Relaxed structures from a DFT study of interstitial C near the interface of SiO2 on Si3N4

They can include metastable forms and reference structures, such as a clean host or a free molecule. Learned potentials proposed many of the starting structures, and made any amorphous part.

A periodic cell (CH11N81O75Si97, charge -2), relaxed in r2SCAN:
265
Lattice="11.3 0 0 0 11.3 0 0.0291 0.0511 25.4063" pbc="T T T"
Si 9.655 2.612 0.113
O 6.261 10.15 0.169
N 1.698 6.454 0.324
Si 6.815 8.63 0.282
Si 3.166 9.759 0.316
N 10.64 7.882 0.424
O 10.259 10.61 0.384
O 8.76 6.066 0.586
O 11.151 3.355 0.711
N 1.603 9.289 0.823
N 4.121 8.412 0.861
Si 0.884 2.124 0.957
O 4.805 6.019 0.991
N 3.731 11.176 1.074
Si 5.895 4.868 1.315
Si 5.482 10.981 1.285
N 8.43 2.945 1.369
Si 3.306 3.759 1.383
N 6.193 1.137 1.546
Si 9.917 6.712 1.499
O 2.355 2.489 1.652
N 4.908 3.552 1.878
N 6.586 7.982 1.878
Si 10.312 11.171 1.943
Si 1.442 6.155 1.96
Si 7.804 1.48 2.093
N 11.109 5.615 2.056
N 0.318 1.068 2.183
N 2.578 4.953 2.352
Si 4.993 8.477 2.404
N 8.805 0.262 2.502
Si 1.231 9.237 2.534
N 7.016 5.27 2.564
Si 5.495 2.173 2.736
Si 7.999 3.831 2.768
N 10.962 9.818 2.843
N 5.161 10.117 2.809
Si 3.705 11.07 2.864
Si 7.344 6.929 3.013
N 9.083 7.162 3.008
N 1.455 7.585 3.066
H 10.245 9.153 3.104
N 7.023 2.545 3.421
Si 10.896 4.671 3.463
H 3.548 6.999 3.504
N 2.315 10.246 3.465
N 4.241 1.29 3.643
N 9.418 3.934 3.748
N 4.361 7.551 3.731
H 9.596 1.161 3.808
Si 0.535 1.769 3.804
N 0.782 3.493 3.803
Si 2.285 4.285 3.884
N 10.332 1.379 4.525
Si 9.609 6.737 4.619
N 11.126 6.049 4.692
Si 1.296 6.968 4.714
N 6.78 7.389 4.652
N 2.384 5.724 4.752
N 1.844 1.189 4.877
N 3.345 3.552 5.021
Si 1.813 10.762 5.048
Si 3.426 1.885 5.079
H 7.369 2.459 5.174
Si 5.193 7.239 5.189
N 8.426 5.566 5.252
Si 8.991 3.99 5.441
N 0.277 10.401 5.69
Si 10.235 0.333 5.792
N 9.214 7.799 5.933
N 7.985 2.72 5.97
Si 3.258 5.012 5.968
Si 7.738 6.855 5.992
N 4.813 5.693 6.059
N 1.802 7.734 6.23
N 3.015 10.176 6.205
H 10.894 4.868 6.314
N 8.881 10.698 6.318
H 5.514 10.712 6.382
N 10.196 4.193 6.615
N 5.008 8.31 6.592
N 4.104 1.555 6.678
Si 3.292 8.563 6.797
Si 9.246 9.108 6.944
Si 4.236 11.152 6.928
N 10.708 0.862 7.333
N 2.223 5.187 7.391
Si 0.327 10.647 7.378
Si 7.418 2.506 7.547
Si 5.738 5.289 7.461
N 6.939 6.58 7.468
N 6.011 3.561 7.682
Si 1.779 6.814 7.74
N 7.638 9.193 7.804
Si 7.935 10.922 7.761
N 6.748 0.883 7.93
Si 6.268 8.167 7.879
N 10.723 9.316 8.001
Si 4.624 2.553 8.071
N 1.599 0.206 8.17
Si 10.223 3.784 8.226
N 0.557 3.153 8.325
N 3.112 7.712 8.339
Si 0.499 1.49 8.429
N 8.878 2.728 8.531
Si 1.922 4.074 8.641
N 4.188 10.841 8.675
N 3.229 3.098 8.891
N 4.836 5.552 8.878
N 0.552 6.97 8.974
Si 5.622 0.373 9.229
N 8.825 11.2 9.215
Si 0.22 8.625 9.323
Si 2.582 10.966 9.434
Si 4.238 7.033 9.45
N 5.554 8.167 9.498
Si 9.368 1.489 9.619
N 10.197 4.854 9.58
H 5.208 4.995 9.638
N 5.057 1.858 9.708
N 1.687 9.552 9.899
N 11.057 1.262 10.003
H 9.295 4.964 10.021
N 1.675 4.829 10.19
Si 0.214 5.74 10.208
N 6.414 10.672 10.335
Si 3.542 2.301 10.411
N 2.399 0.99 10.688
Si 8.005 11.2 10.696
N 10.896 8.703 10.925
Si 5.823 9.154 10.862
N 8.413 1.593 11.038
N 3.826 6.5 11.055
H 8.782 7.077 11.061
Si 0.647 0.848 11.383
Si 2.9 5.022 11.364
Si 1.174 9.21 11.491
N 3.685 3.489 11.703
Si 9.969 7.555 11.784
N 11.139 6.25 11.857
O 7.002 8.732 11.945
N 4.433 9.186 11.954
N 8.68 10.736 12.237
Si 3.748 7.635 12.337
N 0.965 10.67 12.315
N 2.019 8 12.432
Si 9.08 1.139 12.523
N 10.773 1.557 12.627
O 2.205 5.396 12.805
O 5.677 4.747 12.871
Si 1.129 6.601 12.951
Si 7.422 9.918 13.015
N 6.079 11.046 13.082
Si 4.603 3.538 13.198
N 9.634 8.183 13.342
Si 4.593 10.241 13.359
H 10.178 9.024 13.508
O 5.493 2.251 13.559
O 3.261 11.147 13.602
O 8.087 1.569 13.766
N 4.683 7.029 13.75
Si 1.698 10.726 13.847
Si 6.056 5.958 13.879
O 7.5 6.759 13.892
Si 6.529 1.12 14
O 1.396 2.884 14.016
Si 0.167 1.849 14.129
O 0.826 6.864 14.54
Si 8.447 7.947 14.543
O 3.706 3.731 14.581
O 0.84 0.481 14.696
O 1.577 9.389 14.714
N 7.579 9.43 14.67
N 4.847 9.51 14.93
O 10.434 2.364 15.238
Si 2.345 3.203 15.305
O 6.261 5.123 15.269
Si 4.544 7.869 15.254
O 6.369 0.506 15.516
Si 1.56 7.979 15.483
Si 6.288 10.155 15.656
O 3.077 7.549 15.838
O 9.164 7.754 15.979
O 2.505 1.825 16.208
O 1.537 4.297 16.225
O 5.674 7.336 16.322
Si 6.399 5.908 16.674
Si 10.354 2.057 16.823
O 10.583 5.76 16.793
O 0.869 8.207 16.915
O 8.837 1.606 17.061
Si 9.374 6.742 17.225
O 0.165 0.989 17.286
Si 0.354 4.656 17.302
O 7.898 6.037 17.289
O 6.19 9.866 17.257
Si 1.774 0.882 17.374
O 2.007 10.553 17.491
O 10.712 3.39 17.639
O 5.559 5.033 17.694
Si 1.284 9.223 18.131
O 4.796 2.742 18.4
Si 8.063 1.711 18.471
O 6.913 0.632 18.589
O 7.387 3.18 18.605
Si 5.91 10.699 18.631
O 2.38 1.553 18.723
Si 5.919 3.864 18.738
O 1.05 5.121 18.662
O 9.753 7.419 18.657
O 4.459 0.099 18.766
O 11.156 9.627 18.788
Si 3.942 1.591 19.158
O 2.224 8.403 19.19
O 9.172 1.288 19.55
Si 10.055 8.733 19.593
O 8.615 9.425 19.818
O 6.119 9.796 19.96
O 5.903 4.65 20.138
O 3.966 6.532 20.172
Si 1.066 4.893 20.27
Si 2.638 7.44 20.462
O 2.206 3.795 20.596
O 4.114 2.006 20.706
O 10.943 4.316 20.787
O 1.455 6.376 20.826
Si 7.447 9.768 20.911
Si 9.116 0.867 21.119
Si 4.983 5.611 21.07
O 10.681 8.59 21.088
O 7.77 11.287 21.443
Si 3.38 3.194 21.544
O 10.347 11.201 21.462
O 2.974 8.381 21.74
O 9.223 2.326 21.791
Si 10.435 3.391 22.049
O 4.235 4.499 21.978
O 5.866 6.587 21.958
O 7.323 8.702 22.117
Si 10.915 9.85 22.139
O 1.194 10.18 22.303
O 0.38 2.492 22.53
O 2.927 2.459 22.88
Si 6.814 7.389 22.992
Si 2.236 9.135 22.968
O 9.943 4.402 23.174
O 8.009 6.406 23.456
O 10.181 9.474 23.511
Si 1.536 2.86 23.596
O 1.529 4.553 23.626
H 8.249 3.291 23.691
O 1.265 8.104 23.762
O 3.644 6.512 24.053
O 3.234 9.795 24.06
C 9.018 3.906 24.18
N 6.017 7.775 24.456
Si 2.484 5.466 24.592
Si 8.106 5.356 24.732
O 1.429 1.847 24.841
Si 9.867 9.292 25.1
O 3.295 4.225 25.245
Si 4.611 7.175 25.22
O 8.346 8.832 25.199
O 6.656 4.819 25.261
Si 0.996 7.989 25.361

A periodic cell (CH11N81O75Si97, charge +1, net moment 1 μB), relaxed in r2SCAN:
265
Lattice="11.3 0 0 0 11.3 0 0.0291 0.0511 25.4063" pbc="T T T"
O 8.483 6.385 0.029
O 6.054 10.159 0.027
Si 6.842 8.703 0.181
O 10.589 10.646 0.248
N 10.594 7.878 0.333
Si 3.121 9.635 0.297
N 1.73 6.432 0.408
Si 9.63 2.497 0.613
O 10.771 3.7 0.665
O 5.08 5.92 0.781
N 4.142 8.34 0.812
N 1.608 9.2 0.898
Si 2.099 1.276 1.028
Si 6.223 4.765 1.026
Si 9.709 6.579 1.082
N 3.49 11.262 1.079
C 10.621 4.983 1.158
Si 5.443 11.008 1.211
N 8.215 3.166 1.254
Si 3.616 3.849 1.361
N 6.311 1.042 1.598
N 5.217 3.511 1.721
N 9.415 1.063 1.75
O 2.878 2.459 1.764
N 6.621 8.035 1.788
Si 10.717 11.223 1.792
Si 7.843 1.635 2.027
N 0.844 0.907 2.13
Si 1.653 6.114 2.053
N 0.152 5.291 2.219
Si 5.023 8.424 2.337
N 2.865 4.946 2.388
N 7.17 5.31 2.379
Si 1.265 9.166 2.607
N 5.112 10.104 2.643
Si 5.6 2.166 2.755
Si 8.091 3.931 2.825
N 9.166 7.081 2.764
H 10.222 9.146 2.847
N 10.97 9.834 2.793
Si 7.399 6.957 2.895
Si 3.741 11.029 2.998
N 1.494 7.526 3.137
N 7.161 2.528 3.417
N 2.388 10.135 3.538
H 3.478 7.225 3.557
N 4.4 1.241 3.68
Si 11.092 4.52 3.692
N 4.418 7.56 3.695
Si 0.826 1.648 3.799
N 9.561 3.791 3.771
N 1.003 3.352 3.876
Si 2.489 4.211 3.884
H 9.867 1.895 4.072
N 10.559 1.212 4.359
Si 9.67 6.714 4.417
N 6.835 7.394 4.525
N 11.169 5.993 4.704
N 2.429 5.637 4.765
Si 1.358 6.891 4.798
N 2.057 1.082 4.892
N 3.539 3.512 5.032
N 8.437 5.543 5.011
Si 1.932 10.671 5.144
Si 3.594 1.848 5.157
H 7.5 2.384 5.201
Si 5.266 7.22 5.154
Si 9.021 4.03 5.483
Si 10.328 0.288 5.737
N 9.283 7.781 5.746
N 0.359 10.371 5.665
Si 7.814 6.841 5.856
N 8.115 2.677 5.969
Si 3.356 4.984 5.995
N 4.909 5.674 6.013
N 8.956 10.673 6.242
N 1.893 7.683 6.251
N 3.123 10.11 6.255
H 5.593 10.657 6.418
H 10.621 5.249 6.522
N 5.109 8.264 6.565
N 4.221 1.506 6.718
N 10.067 4.43 6.738
Si 3.403 8.498 6.836
Si 9.324 9.063 6.839
Si 4.329 11.102 6.993
N 10.771 0.851 7.268
N 2.335 5.16 7.401
Si 5.847 5.258 7.421
N 7.065 6.537 7.351
Si 0.37 10.624 7.379
Si 7.5 2.462 7.559
N 6.098 3.524 7.638
N 7.746 9.14 7.715
Si 8.033 10.878 7.744
Si 1.87 6.776 7.786
N 6.837 0.845 7.921
Si 6.388 8.11 7.854
N 10.776 9.258 7.926
N 1.653 0.198 8.135
Si 4.709 2.542 8.112
N 0.594 3.167 8.231
Si 10.255 3.804 8.283
Si 0.553 1.496 8.385
N 3.215 7.67 8.357
N 8.957 2.692 8.512
Si 1.976 4.046 8.643
N 4.248 10.819 8.713
N 4.972 5.527 8.847
N 3.286 3.067 8.891
N 0.6 6.929 8.953
Si 5.701 0.354 9.25
N 8.929 11.146 9.185
Si 0.24 8.589 9.299
Si 2.612 10.953 9.436
Si 4.358 6.99 9.46
N 5.682 8.118 9.466
Si 9.435 1.45 9.598
N 10.237 4.838 9.642
H 5.341 4.958 9.602
N 5.131 1.845 9.72
N 1.696 9.537 9.857
N 11.123 1.275 9.955
N 1.727 4.811 10.177
H 9.409 4.782 10.218
Si 0.267 5.725 10.235
N 6.515 10.623 10.29
Si 3.594 2.278 10.433
N 2.439 0.976 10.669
Si 8.098 11.154 10.68
Si 5.905 9.122 10.848
N 10.906 8.672 10.889
N 8.462 1.561 10.982
N 3.897 6.478 11.041
H 8.807 7.023 11.066
Si 0.671 0.859 11.371
Si 2.951 5.009 11.363
Si 1.181 9.204 11.462
N 3.688 3.462 11.721
Si 9.982 7.53 11.786
N 11.186 6.247 11.86
O 7.072 8.734 11.942
N 4.492 9.173 11.897
N 8.738 10.746 12.243
Si 3.782 7.64 12.316
N 0.958 10.672 12.271
N 2.053 8.007 12.389
Si 9.105 1.165 12.498
N 10.807 1.601 12.589
O 2.255 5.41 12.788
O 5.611 4.748 12.942
Si 1.175 6.611 12.948
Si 7.458 9.942 13.011
N 6.111 11.072 13.021
Si 4.541 3.539 13.27
N 9.627 8.156 13.339
Si 4.629 10.256 13.3
H 10.207 8.964 13.548
O 3.282 11.145 13.493
O 5.426 2.248 13.599
O 8.062 1.641 13.672
N 4.658 7.065 13.761
Si 1.725 10.757 13.792
Si 6.01 5.97 13.928
O 7.462 6.753 13.913
Si 6.528 1.151 13.954
Si 0.128 1.895 14.136
O 1.187 3.105 14.209
O 0.864 6.886 14.525
Si 8.418 7.947 14.535
O 0.945 0.578 14.619
O 3.609 3.743 14.627
O 1.557 9.433 14.67
N 7.578 9.452 14.66
N 4.853 9.567 14.889
O 10.248 2.162 15.188
Si 4.525 7.941 15.25
O 6.175 5.169 15.341
Si 2.251 3.309 15.432
O 6.407 0.544 15.469
Si 1.548 8.034 15.465
Si 6.289 10.206 15.634
O 3.065 7.647 15.863
O 9.116 7.783 15.979
O 2.418 1.893 16.263
O 5.661 7.436 16.324
O 1.545 4.391 16.469
Si 6.33 5.994 16.72
Si 10.223 2.012 16.79
O 10.525 5.825 16.843
O 0.796 8.268 16.866
O 8.725 1.605 17.173
Si 9.3 6.797 17.241
O 6.139 9.999 17.248
O 0.06 0.98 17.268
O 7.831 6.091 17.33
Si 1.667 0.924 17.384
Si 0.22 4.682 17.404
O 10.576 3.391 17.516
O 1.946 10.601 17.496
O 5.447 5.199 17.775
Si 1.157 9.291 18.082
O 4.626 2.871 18.431
Si 7.945 1.856 18.555
O 7.234 3.312 18.611
Si 5.803 10.834 18.601
O 4.35 0.231 18.732
O 6.82 0.753 18.717
O 9.639 7.521 18.667
O 11.021 9.752 18.685
O 2.214 1.611 18.754
Si 5.762 3.977 18.767
O 0.588 5.079 18.917
Si 3.78 1.693 19.153
O 1.979 8.43 19.213
Si 9.932 8.881 19.512
O 9.018 1.599 19.734
O 8.517 9.618 19.751
O 5.982 9.911 19.929
O 3.655 6.499 20.115
O 5.692 4.692 20.215
Si 0.689 4.958 20.519
Si 2.384 7.46 20.458
O 3.865 2.109 20.718
O 1.776 3.792 20.793
Si 7.329 9.909 20.826
Si 4.694 5.652 21.045
O 1.199 6.447 20.963
O 10.576 8.781 21.015
Si 8.954 1.04 21.247
O 10.618 4.516 21.317
O 7.654 0.072 21.494
O 10.239 0.11 21.574
Si 3.081 3.239 21.563
O 2.819 8.412 21.719
O 5.483 6.753 21.904
O 3.923 4.566 21.986
O 7.202 8.78 21.985
O 8.956 2.412 22.118
Si 10.796 9.988 22.096
O 1.074 10.247 22.392
Si 10.029 3.568 22.519
Si 6.647 7.462 22.747
O 2.636 2.464 22.899
O 7.813 6.346 22.92
Si 2.124 9.159 22.956
O 11.257 2.706 23.14
O 10.05 9.495 23.444
O 9.296 4.437 23.698
Si 1.397 2.938 23.796
O 1.439 4.613 23.822
O 1.24 8.094 23.812
O 3.647 6.54 24.061
O 3.145 9.812 24.073
Si 8.115 5.422 24.212
N 6.108 7.809 24.353
Si 2.529 5.489 24.64
H 9.704 1.939 24.703
O 6.835 4.659 24.885
Si 9.923 9.365 25.039
O 1.524 1.884 25.054
Si 4.731 7.148 25.129
O 3.37 4.226 25.23
Si 0.972 7.926 25.392
O 8.372 9.248 25.398

A periodic cell (CH11N81O75Si97, charge +2), relaxed in r2SCAN:
265
Lattice="11.3 0 0 0 11.3 0 0.0291 0.0511 25.4063" pbc="T T T"
O 6.295 10.15 0.127
Si 6.858 8.628 0.224
O 9.03 5.864 0.329
N 1.724 6.394 0.316
Si 3.217 9.701 0.28
O 10.404 10.652 0.292
N 10.716 7.881 0.438
O 5.021 5.894 0.789
N 4.169 8.329 0.812
N 1.662 9.247 0.835
O 0.876 3.63 0.894
Si 1.536 1.951 0.972
Si 9.697 2.592 0.986
Si 6.214 4.812 1.078
N 3.759 11.129 1.078
Si 3.622 3.86 1.307
C 11.073 4.024 1.329
Si 5.505 10.917 1.274
N 8.19 3.212 1.355
Si 9.909 6.692 1.372
N 6.278 1.038 1.638
O 2.884 2.434 1.66
N 5.198 3.539 1.746
N 6.619 7.981 1.818
Si 10.622 11.244 1.803
N 9.326 1.079 1.874
N 11.12 5.301 1.944
Si 1.626 6.131 1.953
N 0.639 1.097 2.094
Si 7.755 1.658 2.084
N 2.762 4.93 2.334
Si 5.016 8.408 2.366
N 7.117 5.347 2.471
Si 1.277 9.204 2.524
Si 5.521 2.151 2.763
N 10.995 9.888 2.784
N 5.201 10.046 2.786
Si 7.966 3.949 2.934
N 9.161 7.154 2.881
Si 3.76 11.002 2.89
Si 7.374 6.984 2.973
N 1.392 7.51 3.023
H 10.238 9.232 2.953
N 7.063 2.545 3.475
H 3.718 6.779 3.464
N 2.353 10.182 3.472
N 4.325 1.24 3.654
Si 10.962 4.578 3.692
N 4.394 7.493 3.694
Si 0.719 1.709 3.838
N 0.902 3.439 3.773
N 9.474 3.82 3.813
Si 2.429 4.24 3.863
H 9.734 1.853 4.109
N 10.486 1.262 4.426
Si 9.637 6.758 4.525
N 11.155 6.028 4.6
N 6.832 7.434 4.593
N 2.423 5.67 4.721
Si 1.369 6.931 4.731
N 1.968 1.129 4.864
N 3.455 3.519 4.998
Si 3.539 1.849 5.123
N 8.419 5.576 5.074
Si 1.887 10.697 5.091
H 7.457 2.415 5.245
Si 5.244 7.231 5.178
Si 8.984 4.055 5.554
N 0.326 10.389 5.657
Si 10.287 0.292 5.779
Si 7.782 6.869 5.935
N 9.286 7.774 5.854
N 8.083 2.701 6.007
Si 3.317 4.995 5.98
N 4.878 5.669 6.01
N 1.846 7.701 6.205
N 3.082 10.135 6.206
N 8.918 10.673 6.266
H 5.558 10.678 6.389
H 10.545 5.328 6.634
N 5.064 8.281 6.566
N 4.172 1.524 6.686
N 10.057 4.456 6.776
Si 3.355 8.525 6.812
Si 9.304 9.087 6.913
Si 4.292 11.119 6.965
N 10.749 0.85 7.292
N 2.273 5.164 7.363
Si 5.794 5.262 7.443
N 7.007 6.548 7.398
Si 0.366 10.633 7.378
Si 7.464 2.473 7.598
N 6.06 3.535 7.652
N 7.702 9.149 7.74
Si 1.816 6.785 7.756
Si 7.983 10.892 7.761
N 6.794 0.857 7.921
Si 6.332 8.132 7.881
N 10.768 9.279 7.946
N 1.639 0.204 8.137
Si 4.667 2.542 8.102
N 0.564 3.163 8.246
Si 10.232 3.8 8.321
N 3.158 7.681 8.322
Si 0.532 1.492 8.412
N 8.932 2.692 8.532
Si 1.945 4.057 8.637
N 4.218 10.822 8.684
N 4.892 5.54 8.844
N 3.251 3.076 8.879
N 0.559 6.933 8.934
Si 5.659 0.353 9.247
N 8.885 11.152 9.194
Si 0.233 8.598 9.315
Si 2.594 10.955 9.44
Si 4.292 7.011 9.458
N 5.614 8.139 9.473
Si 9.409 1.445 9.622
H 5.248 4.972 9.607
N 5.09 1.846 9.705
N 10.211 4.845 9.663
N 1.69 9.535 9.865
N 11.097 1.262 9.971
N 1.71 4.828 10.165
Si 0.246 5.734 10.239
H 9.399 4.775 10.26
N 6.472 10.63 10.293
Si 3.563 2.288 10.43
N 2.416 0.98 10.666
Si 8.055 11.159 10.694
N 10.899 8.677 10.897
Si 5.863 9.131 10.865
N 8.434 1.562 11.001
N 3.859 6.491 11.04
H 8.794 7.039 11.062
Si 0.65 0.851 11.39
Si 2.928 5.014 11.365
Si 1.175 9.202 11.477
N 3.679 3.472 11.709
Si 9.968 7.537 11.79
N 11.169 6.251 11.861
O 7.043 8.731 11.936
N 4.459 9.18 11.914
N 8.713 10.735 12.24
Si 3.765 7.639 12.331
N 0.956 10.668 12.282
N 2.034 8.002 12.404
Si 9.086 1.151 12.514
N 10.787 1.588 12.599
O 2.23 5.403 12.788
O 5.618 4.748 12.92
Si 1.155 6.606 12.957
Si 7.439 9.927 13.017
N 6.094 11.061 13.034
Si 4.551 3.539 13.257
N 9.624 8.164 13.34
Si 4.609 10.254 13.326
H 10.2 8.975 13.547
O 3.263 11.143 13.527
O 5.434 2.244 13.582
O 8.06 1.615 13.703
N 4.659 7.054 13.756
Si 1.705 10.744 13.816
Si 6.018 5.964 13.916
O 7.468 6.753 13.904
Si 6.517 1.139 13.972
Si 0.128 1.887 14.137
O 1.24 3.05 14.15
O 0.843 6.87 14.534
Si 8.422 7.941 14.54
O 0.893 0.546 14.638
O 3.627 3.746 14.614
O 1.541 9.413 14.683
N 7.573 9.439 14.661
N 4.846 9.55 14.904
O 10.287 2.23 15.206
O 6.194 5.156 15.323
Si 4.522 7.919 15.253
Si 2.27 3.274 15.399
O 6.386 0.527 15.484
Si 1.541 8.011 15.474
Si 6.29 10.184 15.64
O 3.059 7.616 15.854
O 9.133 7.775 15.978
O 2.449 1.854 16.221
O 5.655 7.408 16.325
O 1.527 4.336 16.43
Si 6.345 5.974 16.709
Si 10.256 2.001 16.801
O 10.518 5.783 16.818
O 0.812 8.233 16.89
O 8.764 1.537 17.145
Si 9.318 6.778 17.233
O 6.182 9.942 17.248
O 0.097 0.964 17.259
O 7.842 6.088 17.326
Si 1.704 0.892 17.354
Si 0.224 4.653 17.385
O 1.978 10.569 17.477
O 10.588 3.361 17.579
O 5.484 5.153 17.763
Si 1.22 9.255 18.093
O 4.706 2.793 18.323
Si 7.987 1.782 18.528
O 7.298 3.249 18.576
Si 5.845 10.765 18.605
O 4.389 0.157 18.719
O 6.852 0.693 18.719
O 2.278 1.58 18.713
Si 5.821 3.906 18.713
O 9.683 7.49 18.663
O 11.1 9.707 18.743
O 0.641 5.107 18.872
Si 3.851 1.643 19.078
O 2.097 8.397 19.191
Si 9.985 8.834 19.53
O 9.07 1.494 19.696
O 8.568 9.57 19.773
O 6.027 9.836 19.932
O 5.745 4.585 20.18
O 3.851 6.546 20.188
Si 0.763 4.962 20.466
Si 2.518 7.453 20.451
O 3.974 2.113 20.625
O 1.845 3.783 20.724
Si 7.368 9.847 20.837
O 1.337 6.421 20.934
O 10.607 8.729 21.049
Si 4.846 5.592 21.06
Si 8.968 0.981 21.22
O 10.672 4.529 21.261
Si 3.171 3.226 21.459
O 7.668 11.322 21.492
O 10.242 0.062 21.619
O 2.902 8.431 21.708
O 8.951 2.397 22.029
O 3.99 4.537 21.966
O 5.79 6.513 21.984
O 7.263 8.725 22.014
Si 10.839 9.947 22.11
Si 10.046 3.533 22.404
O 1.116 10.245 22.378
O 2.704 2.406 22.763
Si 6.806 7.409 22.842
Si 2.193 9.178 22.931
O 11.275 2.642 22.971
O 8.111 6.512 23.247
O 10.138 9.438 23.491
Si 1.427 2.881 23.574
O 9.364 4.326 23.67
O 1.479 4.557 23.704
O 1.284 8.099 23.766
O 3.668 6.532 24.018
O 3.224 9.794 24.046
Si 8.341 5.366 24.361
N 6.116 7.773 24.386
Si 2.553 5.451 24.535
O 1.499 1.797 24.821
O 6.945 4.791 24.987
H 10.227 2.274 25.072
Si 4.719 7.141 25.124
Si 9.942 9.29 25.066
O 3.391 4.212 25.171
Si 1.065 7.96 25.344
O 8.445 8.857 25.385
